1. RbInW2O8 (P-3m1): r2SCAN with the gap of HSE06, with independent particles extinction coefficient κ of the film at a wavelength of 365 nm 0.00, index of refraction of the film at 365 nm 1.78
2. B₂Ni₅Y (No. 71): r2SCAN, with independent particles extinction coefficient κ of the film at a wavelength of 365 nm 2.71, index of refraction of the film at 365 nm 1.83
3. Na₅Pd₂Tl₅ (No. 166): r2SCAN, with independent particles extinction coefficient κ of the film at a wavelength of 365 nm 2.27, index of refraction of the film at 365 nm 1.38
4. AlCoFe₆ (No. 123): r2SCAN, with independent particles extinction coefficient κ of the film at a wavelength of 365 nm 2.96, index of refraction of the film at 365 nm 2.30
5. Sb₂Ti (No. 140): r2SCAN, with independent particles extinction coefficient κ of the film at a wavelength of 365 nm 3.75, index of refraction of the film at 365 nm 3.61
6. Pb₄RbRh (No. 140): r2SCAN, with independent particles extinction coefficient κ of the film at a wavelength of 365 nm 2.72, index of refraction of the film at 365 nm 2.52
7. Li₃Mn₃O₁₀Ti₂ (No. 2): r2SCAN+U with the gap of HSE06, with independent particles extinction coefficient κ of the film at a wavelength of 365 nm 0.20, index of refraction of the film at 365 nm 2.41
8. Ti4Ga2CN (P-3m1): r2SCAN, with independent particles extinction coefficient κ of the film at a wavelength of 365 nm 2.39, index of refraction of the film at 365 nm 2.54
9. AsPd₃ (No. 82): r2SCAN, with independent particles extinction coefficient κ of the film at a wavelength of 365 nm 2.48, index of refraction of the film at 365 nm 2.12
10. spinel CdCr2Se4 (Fd-3m): r2SCAN with the gap of HSE06, with independent particles extinction coefficient κ of the film at a wavelength of 365 nm 1.38, index of refraction of the film at 365 nm 3.21
11. AsNiSc₂ (No. 38): r2SCAN, with independent particles extinction coefficient κ of the film at a wavelength of 365 nm 1.95, index of refraction of the film at 365 nm 2.31
12. Ti2FeRu2Rh3B2 (Pbam): r2SCAN, with independent particles extinction coefficient κ of the film at a wavelength of 365 nm 3.62, index of refraction of the film at 365 nm 2.95
13. C₂HfTa (No. 166): r2SCAN, with independent particles extinction coefficient κ of the film at a wavelength of 365 nm 1.77, index of refraction of the film at 365 nm 3.18
14. SbSiTe₃ (No. 148): r2SCAN with the gap of HSE06, with independent particles extinction coefficient κ of the film at a wavelength of 365 nm 3.59, index of refraction of the film at 365 nm 2.91
15. Al₃N₄Sc (No. 8): r2SCAN with the gap of HSE06, with independent particles extinction coefficient κ of the film at a wavelength of 365 nm 0.00, index of refraction of the film at 365 nm 2.29
16. HfS (No. 129): r2SCAN, with independent particles extinction coefficient κ of the film at a wavelength of 365 nm 2.09, index of refraction of the film at 365 nm 2.36